Compound	Space group	Method	Result
Mn<sub>2</sub>K<sub>3</sub>Br<sub>8</sub>	R-3m	r2SCAN+U+rVV10	mean net atomic charge of K from Bader analysis 0.88 e; mean net atomic charge of Mn from Bader analysis 1.33 e; mean net atomic charge of Br from Bader analysis -0.66 e
LaPtCuGe2	I-4m2	DFT-r2SCAN	mean net atomic charge of La from Bader analysis 1.59 e; mean net atomic charge of Pt from Bader analysis -1.08 e; mean net atomic charge of Cu from Bader analysis -0.03 e; mean net atomic charge of Ge from Bader analysis -0.24 e